Computed values

formula; space group; case; method; remark; result
amorphous In-Ga-Zn oxide (In:Ga:Zn = 5:1:3); -; "O atom (of a hydroxyl; neighbours Zn at 2.05 Å (which has 5 O), In at 2.15 Å (5 O), In at 2.21 Å (5 O); H at 0.995 Å; 0.99 Å from the defect) at interstitial H (charge -1; as a hydroxyl; nearest metals In at 2.5 Å, In at 2.5 Å, Zn at 2.5 Å, In at 2.6 Å and In at 2.7 Å)"; r2SCAN; "not checked against measurements; a learned potential made the glass; it may ionize in a larger cell; metals trap two of the electrons, and in HSE06 such forms are almost never as stable as charge +1; includes a lasting rearrangement of the glass; without the cell's charged background, about 0.2 eV higher per unit of positive charge; with the core hole its sign may differ"; "initial-state O 1s core-level binding energy shift relative to the O average in the defect-free film 0.58 eV; O 1s binding energy shift in the initial-state approximation, relative to the same atom without the defect 0.95 eV"
amorphous In-Ga-Zn oxide (In:Ga:Zn = 1:1:4); -; "Zn atom (bonded to 4 O; 3.20 Å from the defect) at interstitial H (charge +1; as a hydroxyl; nearest metals Zn at 2.3 Å, Ga at 2.6 Å, Ga at 2.7 Å, In at 2.9 Å and Zn at 2.9 Å)"; HSE06 on r²SCAN geometries; "such values missed their lab check; a learned potential made the glass"; QCC C_Q for Zn-67 -14.1 MHz
reaction Ru(C6H6)(chd)* → Ru(chd)* + C6H6* on Ru(10-15); -; chd: 1,3-cyclohexadiene; RPBE//rev-vdW-DF2; "an adsorbate's ring lies on the surface, and has nearly left its metal; no saddle, as the path falls straight to the products; the top lies below the separated reactants or products"; forward barrier on the proposed reaction coordinate, measured from the adsorbed reactant -0.06 eV
wurtzite aluminum nitride; -; boron incorporated on the aluminum sublattice neighboring gallium incorporated on the aluminum sublattice (B_Al–Ga_Al), charge 0, atom: N with 1 B at 1.67 Å, 2 Al at 1.93 Å and 1 Ga at 1.99 Å, 1.7 Å from the defect; r²SCAN ΔSCF; such values missed their lab check; "ΔEB(N 1s) relative to the perfect crystal 0.33 eV; initial-state N 1s binding-energy shift with respect to the pristine crystal 0.61 eV; final-state term of the N 1s CLS (referenced to the defect-free bulk) -0.28 eV"
gaseous Nb(NtBu)H; -; name: (tert-butylimido)hydridoniobium; G0W0@ωB97X-D3(BJ)//ωB97X-D3(BJ); not checked against measurements; "binding energy of occupied level 1, counted from the highest, with levels of like energy grouped 6.7 eV; binding energy of occupied level 2, counted from the highest, with levels of like energy grouped 6.9 eV; binding energy of occupied level 3, counted from the highest, with levels of like energy grouped 9.3 eV; binding energy of occupied level 4, counted from the highest, with levels of like energy grouped 9.3 eV; binding energy of occupied level 5, counted from the highest, with levels of like energy grouped 9.8 eV; binding energy of occupied level 6, counted from the highest, with levels of like energy grouped 10.1 eV"
gas-phase reaction CpRh(C2H4)2 + CH3CH2OH → Rh(CH3CH2O)(C2H4)2 + C5H6; -; -; ωB97M-V//ωB97X-D3(BJ); -; "Eckart tunneling correction factor for the highest transition state at 100 °C 1; Eckart tunneling correction factor for the highest transition state at 200 °C 1; Eckart tunneling correction factor for the highest transition state at 300 °C 1; Eckart tunneling correction factor for the highest transition state at 400 °C 1"
Ta–N bond cleavage in TaO(OH)2-NHTaO(OH)2 (a cluster model of an oxidized tantalum nitride surface) by HCl in aqueous solution; -; 3 further explicit waters, etchant at 1 mol/L, its parts already together, a path on which the metal first binds the new group; ωB97M-V/SMD//B3LYP-D4; "this method missed its lab check; the metal has fewer neighbors than in many solids, so may react far more easily than its film; the metal may hold too few waters; ωB97M-V's barriers on metals are below measured ones; forms with a further bridge, which can be much lower, were left out"; "Gibbs free energy of activation ΔG‡ at 25 °C for the greatest climb from the reactants or any previously reached minimum 46.5 kJ mol⁻¹; common logarithm of the transition-state theory (TST) rate per bond per second with 1 molar pre-associated etchant at 25 °C 4.6"
centrosymmetric orthorhombic (Pbcn) HfO2 with Ti dopants on 12.5% of the metal sites; -; clamped to the polar phase's (001) plane at 0% biaxial strain, in its own lowest orientation, one quasi-random Hf28Ti4O64 cell; r²SCAN+rVV10; -; "Bader charge of Ti (average) 2.38 e; Bader charge of Hf (average) 2.74 e; Bader charge of O (average) -1.35 e"
aqueous oxidation of the Si-Si bond of SiH-Si under the dimer of a nine-atom cage cut from Si(100) and capped with H (a cluster model of silicon) by peracetic acid; -; 3 further explicit waters, etchant at 1 mol/L, multistep oxidation; ωB97M-V/SMD//B3LYP-D4; this method missed its lab check; "reactant complex (RC) electronic energy relative to infinitely separated reactants -33.1 kJ mol⁻¹; electronic energy of the intact-bond intermediate relative to the reactant asymptote 32.6 kJ mol⁻¹; electronic energy of the second transition state relative to the separated reactants (Si-O forms, Si-Si breaks and O-O breaks) 56.0 kJ/mol; product complex (PC) electronic energy relative to infinitely separated reactants -515.8 kJ mol⁻¹"
hexagonal gallium nitride; -; beryllium incorporated on the gallium sublattice neighboring scandium incorporated on the gallium sublattice (Be_Ga–Sc_Ga), net spin 1 μB at charge 0 and 0 μB at charge -1; r²SCAN + one-dimensional multiphonon theory with HSE06 coupling; "one charge would lose its carrier to a band; such values missed their lab check badly, and real capture can be far faster"; electron capture cross section by direct multiphonon emission at room temperature for the defect in charge state 0 1.6e-24 cm²
(2×1)-reconstructed Si0.5Ge0.5(100) with each dimer atom capped by a single H; -; "surface Si atom (bonded to 2 Ge, and to N of the adsorbate; level with the adsorbate-free surface's top heavy atom) beside intact adsorbed NH, coverage 0.82 per nm²"; r²SCAN on r²SCAN+rVV10 geometries; "one random arrangement of the alloy; at best metastable, as a reacted form is lower; a bond of the surface opens"; "Si Bader charge (ground state) 1.38 e; final-state Bader charge of Si, including the core-hole charge 0.78 e"
ordered Mg0.75Cd0.25Te; P-43m; sodium incorporated on the cadmium sublattice (Na_Cd), an ordered alloy; HSE06; "not converged with the cell's size; a lower state may be missing; a charge may not be stable; not checked against measurements"; "ZPL (e⁻ capture at q = 0) 2.44 eV; Franck–Condon shift for electron capture at charge 0 0.41 eV; average phonon energy ⟨ħω⟩ for electron trapping at a defect of charge 0 23 meV; lower bound on the Huang–Rhys factor S for electron capture in charge state 0 18.1; classical electron capture barrier ΔEb (initial charge 0) 2.51 eV; photoluminescence peak energy for radiative recombination of a conduction-band electron with the defect in charge state 0 2.03 eV"
a-GaZnO (Ga:Zn = 1:5); -; "O atom (bonded to 2 Ga and 1 Zn; to 2 Ga and 2 Zn without the defect; 2.78 Å from the defect) at an O vacancy (charge +2; the missing O was bonded to 2 Ga and 1 Zn; nearest metals Zn at 2.3 Å, Ga at 2.9 Å, Ga at 2.9 Å, Zn at 3.0 Å and Zn at 3.2 Å)"; r2SCAN; "such values missed their lab check; a learned potential made the glass; includes a lasting rearrangement of the glass"; "¹⁷O QCC (C_Q) 6.02 MHz; quadrupolar asymmetry parameter ηQ 0.27"
β-Si3N4 (0001) with surface densities of 6.0 nm⁻² for NH2 and 6.0 nm⁻² for NH; -; "N atom (in a molecule with no bond to the surface; bonded to 2 C and Si; accepting an H bond from N; one of 3 alike) of intact adsorbed SiH(NMe2)3, coverage 0.67 per nm²"; r²SCAN+rVV10; -; "r(N-C) 1.45 angstrom; r(N-Si) 1.72 angstrom; H-to-acceptor distance in the hydrogen bond received from nitrogen 2.27 angstrom; z coordinate relative to the highest non-hydrogen atom of the slab without adsorbate 3.0 angstrom"
amorphous SiOC (9 at.% C, no H, modeled as Si42C10O64); -; reaction Si-C + HCl → Si-Cl + H-C of one molecule with one Si-C bond, at one 1.88 Å bond picked for a low transition state, with the attacked Si bonded to 2 O and 2 C, and the leaving C to 4 Si at angles of 87°, 109° and 139° to the bond; transition-state theory on r²SCAN+rVV10; "not checked against measurements; the glass is a bond-switching model; may be several orders of magnitude too high; rough, as the saddle's unstable mode wasn't resolved; no tunnelling or back reaction"; "log10 of the reaction rate constant k in s⁻¹ at 25 °C, starting from the molecular precursor state beside the bond -18.4; log10 of the reaction rate per bond in s⁻¹ at 25 °C, in equilibrium with the gas at 1 bar -18.7"
oxygen vacancy with an added nitrogen atom near the interface of monoclinic HfO2(001) deposited on amorphous SiO2; -; 1.5 Å into the monoclinic HfO2 from interface 1; TASK; "one site in one model; shallow levels aren't counted; the defect moves or rebonds away from this site; includes a wider rearrangement of the stack; a more oxidized form may be more stable"; "equilibrium defect charge state for EF at the monoclinic HfO2 VBM 5 e; thermodynamically stable charge q with EF at EC of monoclinic HfO2 -1 e"
pre-reaction complex of the gas-phase oxidative addition Mo(CH2CHCHCH2)2 + H2O → MoH(CH2CHCHCH2)2(OH); -; triplet; ωB97X-D3(BJ); -; "ΔS(298 K, 1 bar) relative to separated reactants -127.1 J/(mol K); Hirshfeld charge of the first reactant fragment -0.19 e; integrated spin density on the atoms of reactant 1 1.97"
F⁻-mediated scission of the Si-Si σ bond in SiF3-SiF3 in water (cluster model of silicon); -; 3 further explicit waters, etchant at 1 mol/L, associative path; PBE0-D3(BJ)/SMD//B3LYP-D4; "this method missed its lab check; in ωB97M-V/SMD it lies below a neighboring minimum, so is no barrier from that side"; "TS4 Gibbs energy ΔG referenced to the separate reactants at 25 °C (transfer of hydrogen) -44.9 kJ mol⁻¹; Gibbs energy of the fifth transition state relative to the separated reactants (Si-O forms and 2 H transfers, 25 °C) -42.4 kJ/mol"
Pd2Al3 intermetallic; P-3m1; unsupported (11-20) film with a thickness of 1.48 nm, made, 7 atomic layers, 300 K, current along [0001]; r2SCAN; not checked against measurements; "width-normalised Sharvin conductance GSh/W 10.2 G₀/nm; ballistic conductance per unit area 0.533 ×10¹⁵ S/m²; per-area ballistic conductance ratio (G/A)/(G/A)_bulk 1.23; fraction of bulk conductivity at the same constant scattering time 0.961"
ferroelectric orthorhombic hafnium oxide; -; titanium incorporated on the hafnium sublattice neighboring zirconium incorporated on the hafnium sublattice (Ti_Hf–Zr_Hf), charge -2, spin 1, about C1 symmetry, nucleus: Hf with 7 O at 2.06 to 2.28 Å, 3.51 Å from the atom with the most spin; HSE06; "hardly checked against measurements for such a metal; the electron may be partly the host's own; the isotropic part lacks core polarization"; "smallest-magnitude principal value of the ¹⁷⁷Hf hyperfine tensor 2.58 MHz; principal component of A(¹⁷⁷Hf) with the second-largest magnitude 2.78 MHz; largest-magnitude principal value of the ¹⁷⁷Hf hyperfine tensor 3.07 MHz"
germanium-I; -; antimony on a lattice site neighboring oxygen in an interstitial position (Sb_Ge–O_i), at the measured lattice, charge +1, C1 symmetry, local vibrational mode: the 2nd highest of 2; r2SCAN; -; "fraction of the mode's kinetic energy localized on the defect's O atom 0.57; squared amplitude of the normalized mass-weighted eigenvector on a Ge atom 1.77 Å from the defect O 0.21; squared amplitude of the normalized mass-weighted eigenvector on a Ge atom 1.78 Å from the defect O 0.21; angle between ⟨110⟩ and the displacement of the defect O atom 15 degrees"
regular Si-O bond near the interface of amorphous SiO2 on β-Ga2O3(-201); -; 1.7 Å into the amorphous SiO2 from interface 1, total charge 0, reaction: Si-O + a free H atom → Si• + H-O; RPBE; "one path at one site in one model; the bonds that change differ from those named; an end point may not be fully relaxed; a higher saddle may be missing; more than one step, with one saddle converged; not checked against measurements"; transition-state energy with respect to the separated neutral site and free H atom 1.06 eV
pristine (111) facet of Au; -; ordered monolayer of the alcohol C4H10O (R-OH → RO* + ½ H2, R = butyl), 5.49 molecules per nm², 2 per cell; rev-vdW-DF2; "not checked against measurements; without the herringbone reconstruction"; "reaction energy per molecule relative to the uncoated surface and gas-phase molecules (negative = favorable) 0.60 eV; monolayer formation energy per unit area from the uncoated surface and the gas (negative if favourable) 3.3 eV/nm²; work function of the unfunctionalized surface 5.48 eV"
reaction Al(acac)Cl* → AlCl* + acac* on Al/Cu-terminated η2-CuAl(001) (axes b < c < a); -; acac: acetylacetonate; RPBE//rev-vdW-DF2; -; energy barrier for the surface reaction from the adsorbed initial state 1.23 eV
ZrO2(001) (monoclinic, clean surface); -; "etch step *OH + *OH → *O + H2O(g) (H2O forming from OH and a neighbouring OH; once the site has reacted with 2 HCl), 1.07 nm² cell"; r²SCAN+rVV10; "not checked against measurements; the product is barely a minimum; the surface is metastable, as it has a lower form"; desorption energy of the gas-phase product 0.61 eV
bare θ-TaN(0001), ending in Ta; -; "surface Ta atom (bonded to 3 N and H, and to C of the adsorbate; level with the adsorbate-free surface's top heavy atom; one of 2 alike) beside reacted SiMe3Cl (split into C2H6Si (on Ta), CH3 (on Ta) and Cl (on Ta)), coverage 1.12 per nm²"; r²SCAN on r²SCAN+rVV10 geometries; "the surface is metastable, as it has a lower form; other products may be lower"; "Ta Bader charge (ground state) 1.05 e; final-state Bader charge of Ta, including the core-hole charge 0.41 e; range (max − min) of Ta 4f7/2 shifts over like atoms in the initial-state approximation 0.06 eV"
gaseous Si(NMe2)(OMe)2; -; name: (dimethylamido)dimethoxosilicon; binary-encounter-Bethe (BEB) theory on G0W0 levels//ωB97X-D3(BJ); not checked against measurements; "electron-impact ionization rate constant (Maxwellian EEDF, Te = 2 eV) 6.8e-16 m³/s; electron-impact ionization rate constant (Maxwellian EEDF, Te = 3 eV) 4.6e-15 m³/s; electron-impact ionization rate constant (Maxwellian EEDF, Te = 5 eV) 2.8e-14 m³/s; electron-impact ionization rate constant (Maxwellian EEDF, Te = 10 eV) 1.4e-13 m³/s"
clean InP(110) surface with an adsorbed Mg_5 cluster; -; lowest form found, unreacted with the surface; r²SCAN+rVV10; "this method missed its lab check; the intact adatom is only metastable; a larger cell may hold a lower, longer shape; rests on an intact structure that is metastable against reacting with the surface; the flat form isn't level"; adatom detachment energy (one atom, final state an isolated adatom) 0.57 eV
zinc-blende GaP; F-43m; O on P's site, charge +1, C3v symmetry; RPBE at r²SCAN's lattice; -; average distance between the defect O and its 3 neighbouring Ga atoms in a supercell of 64 lattice sites sampled at a single k-point 2.072 angstrom
SiO2 (amorphous, free surface OH: 1.4 nm⁻²); -; "etch step (*O)2Si(OH)2 + H2O(g) + H2O(g) → (*O)Si(OH)3 + *OH + H2O(g) (H2O breaking the Si-O back bond, with a second H2O as the proton's relay; once the site has reacted with 1 H2O), at the Si that starts bonded to O at 1.61, O at 1.63, O at 1.63 and O at 1.64 Å, whose 1.61 Å bond breaks, 1.45 nm² cell"; HSE06-D3(BJ)//r²SCAN+rVV10 with a ωB97M-V cluster correction; "not checked against measurements; a better way to the gas may need less; one patch of a glass that a learned potential made; one site of one small amorphous model; the surface is metastable, as it has a lower form"; desorption energy of the gas-phase product 0.42 eV
transition state in the aqueous oxidation of the Ge-Ge bond of GeH-Ge at a corner of a ten-atom cage cut from germanium and capped with H, as on a (111) face (a cluster model of germanium) by H2O2; -; "3 further explicit waters, etchant at 1 mol/L, one-step oxidation; at this point: 2 Ge-O bonds form, Ge-Ge breaks, O-O breaks and 4 H transfers"; B3LYP-D4/C-PCM; -; "internuclear distance of the scissile Ge–Ge bond to the leaving group 2.616 angstrom; absolute value of the imaginary frequency 540 cm^-1; forming Ge–O bond distance 2.393 angstrom; angle between the incoming and leaving groups at the reaction center 57 degrees"
the reaction TaBr5* → TaBr4* + Br* on Si-terminated TaSi2(10-12) precovered with 7.9 Cl per nm²; -; 1.53 nm² cell; harmonic transition-state theory on RPBE//rev-vdW-DF2; "the surface itself rearranges; the layer rearranges into a lower form than its reference; counts from the reactant's rearranged layer; the top may be too high, as its layer is in a higher form than the reactant's; may include a further rebuilding of the surface; may be too fast, as any rise to the separated fragments isn't counted; the reactant is unbound in this method, so this means little"; "log10(kf/s⁻¹) at 200 °C -1.1; log10(kf/s⁻¹) at 300 °C 1.3; log10(kf/s⁻¹) at 400 °C 3.0"